## Ca2Zn3 (No. 164)
PBEsol results
remark: without LO-TO splitting
highest zone-center phonon: 214 cm⁻¹

## Mn3Si (No. 221)
HSE06 results
remark: doubtful; without LO-TO splitting
highest zone-center phonon: 247 cm⁻¹

## SrGaP (P4/nmm)
HSE06 results
volume: 27.4 Å³ per atom

## ordered CrS1.5Se0.5 (No. 156), at a pressure of 4 GPa
r2SCAN+D3(BJ) results
lattice constant a: 3.044 Å
lattice constant c: 11.71 Å
density: 4.930 g/cm³
mean distance to the nearest neighbour: 2.286 Å
shortest distance from Cr to its first shell of neighbours: 2.259 Å
longest distance from Cr to its first shell of neighbours: 2.380 Å

## RbCuSe (No. 194)
PBEsol results
remark: without LO-TO splitting
highest zone-center phonon: 193 cm⁻¹

## Ca2SnS3 (P-3m1)
M11 results
computed smallest direct gap: 6.413 eV

## BeCd2Se3 (No. 156)
PET-OMat-S (machine-learned potential) results
shear modulus (Hill average): 17.80 GPa
Young's modulus (Hill average): 47.76 GPa
elastic constant C11: 68.47 GPa
elastic constant C12: 36.48 GPa
elastic constant C13: 36.46 GPa
elastic constant C33: 103.7 GPa

## AuFeO2 (No. 166)
PBEsol results
remark: doubtful: it relaxed to a cell whose proportions differ from the given one's by over 8%
density of states within about 0.2 eV of the Fermi level: 0.855 states/eV per atom
mean Fermi velocity: 1.329 10⁵ m/s
spin polarisation near the Fermi level: -88.30 %
largest spin moment on one atom: 0.974 μB

## LaNiAl3 (I4mm)
LDA results
computed band gap: 0.00 eV

## CaCu2In (No. 123)
HSE06 results
elastic constant C13: 39.59 GPa
elastic constant C33: 66.91 GPa
elastic constant C44: 22.27 GPa
Poisson's ratio (Hill average): 0.305
longitudinal speed of sound in a polycrystal: 3.773 km/s
transverse speed of sound in a polycrystal: 1.999 km/s

## V2C (No. 162)
LDA (VWN) results
density of states within about 0.2 eV of the Fermi level: 0.554 states/eV per atom

## Cu2CdGeSe2S2 (No. 1)
r2SCAN results
formation energy: -0.46 eV per atom

## ICl (No. 63)
optB88-vdW results
remark: doubtful: it relaxed to a cell whose proportions differ from the given one's by over 8%; without LO-TO splitting
highest zone-center phonon: 233 cm⁻¹

## MgSn2S3 (No. 71), lattice fixed to that of MgPb2S3
HSE06 results
computed band gap: 0.55 eV

## PtTe2 (P-3m1)
PBEsol+SOC results
lowest optical phonon at the zone centre (negative if imaginary): 106.6 cm⁻¹

## In2Al2NP3 (No. 25), +3% strain along [010], no Poisson relaxation
HSE06 results
remark: without LO-TO splitting
highest zone-center phonon: 620 cm⁻¹